Computed values

When Hf2Sn2SeS7 (P1) is calculated with MACE-MPA-0 (machine-learned potential), the G_VRH is 27.02 GPa, the Hill-averaged Young's modulus is 71.62 GPa, the highest zone-center phonon frequency of the computed cell is 324.5 cm^-1, the enthalpy of mixing ΔH_mix from the Pc end members HfSnS4 and HfSnSe4 is 7.106 meV atom⁻¹, the VRH Poisson's ratio is 0.325 and the v_L (polycrystal) is 4.207 km s⁻¹.
When In2Ga4ScAlO12 (P1) is calculated with MACE-MPA-0 (machine-learned potential), the G_VRH is 47.11 GPa, the Hill-averaged Young's modulus is 126.1 GPa, the highest zone-center phonon frequency of the computed cell is 715.0 cm^-1 and the enthalpy of mixing ΔH_mix from the Cm end members InGa2AlO6 and InGa2ScO6 is 6.253 meV atom⁻¹.
When Mg2HfTiO6 (P4/mmm) is calculated with MACE-MPA-0 (machine-learned potential), the G_VRH is 71.64 GPa, the Hill-averaged Young's modulus is 190.2 GPa, the c11 is 275.2 GPa, the c12 is 178.7 GPa, the c13 is 100.6 GPa and the c33 is 346.6 GPa.
When normal spinel Mg2SnO4 (Fd-3m) is calculated with DFT (PBE), the G_VRH is 64.56 GPa, the Hill-averaged Young's modulus is 167.1 GPa, the c11 is 183.8 GPa, the c12 is 110.6 GPa, the c44 is 94.44 GPa and the VRH Poisson's ratio is 0.294.
When the Hf-Zr-Au-Ag compound HfZr5Au2Ag (Fmm2) is calculated with SevenNet-0 (machine-learned potential), the G_VRH is 21.47 GPa, the Hill-averaged Young's modulus is 60.58 GPa, the VRH Poisson's ratio is 0.411, the v_L (polycrystal) is 3.788 km s⁻¹, the isotropic aggregate V_S is 1.473 km s⁻¹ and the θ_D from elastic constants is 179.7 K.
When ordered In0.5Al0.5Sb0.5As0.5 (P3m1) is calculated with SevenNet-0 (machine-learned potential), the G_VRH is 17.14 GPa, the Hill-averaged Young's modulus is 45.97 GPa, the c11 is 68.08 GPa, the c12 is 36.93 GPa, the c13 is 35.05 GPa and the c33 is 85.66 GPa.
We ran PET-OMAD-S (machine-learned potential) on the Be-Zr compound Be5Zr (P6/mmm) and found that its G_VRH is 97.87 GPa, its Hill-averaged Young's modulus is 227.9 GPa, its c11 is 211.0 GPa, its c12 is 86.57 GPa, its c13 is 40.99 GPa and its c33 is 259.9 GPa.
We ran MACE-MPA-0 (machine-learned potential) on magnesium hafnium zirconium oxide (MgHfZrO5) (Amm2) and found that its G_VRH is 57.32 GPa, its Hill-averaged Young's modulus is 149.8 GPa, its highest zone-center phonon frequency of the computed cell is 665.4 cm^-1, its VRH Poisson's ratio is 0.307, its v_L (polycrystal) is 6.052 km s⁻¹ and its isotropic aggregate V_S is 3.194 km s⁻¹.